A15 Mo<sub>3</sub>Pt in Pm-3n | DFT (PBEsol) | magnetization M: 0.00 μB per atom
Na<sub>2</sub>Mg(CO<sub>3</sub>)<sub>2</sub> in R-3 | r2SCAN meta-GGA | magnetization M: 0.00 μB per atom
NiHg in R-3m | r2SCAN meta-GGA | magnetization M: 0.00 μB per atom
Heusler Ni2HfAl in Fm-3m | r2SCAN meta-GGA | magnetization M: 0.00 μB per atom
NaGaO2 in R-3m | HSE06 hybrid DFT | magnetization M: 0.00 μB per atom
RbTlO<sub>2</sub> in R-3m | HSE06 hybrid DFT | magnetization M: 0.00 μB per atom
marcasite-type OsAs<sub>2</sub> | r2SCAN meta-GGA | magnetization M: 0.00 μB per atom
K3AlF6 in Fm-3m | r2SCAN meta-GGA | magnetization M: 0.00 μB per atom
KInO<sub>2</sub> in R-3m | HSE06 hybrid DFT | magnetization M: 0.00 μB per atom
MoPt<sub>2</sub>Si<sub>3</sub> in Pmc2<sub>1</sub> | r2SCAN meta-GGA | magnetization M: 0.00 μB per atom
NaLuO<sub>2</sub> in R-3m | r2SCAN meta-GGA | magnetization M: 0.00 μB per atom
RbSrAs in P4/nmm | r2SCAN meta-GGA | magnetization M: 0.00 μB per atom
calcite-type ScBO3 in R-3c | r2SCAN meta-GGA | magnetization M: 0.00 μB per atom
MoH<sub>2</sub> in Fm-3m | r2SCAN meta-GGA | magnetization M: 0.00 μB per atom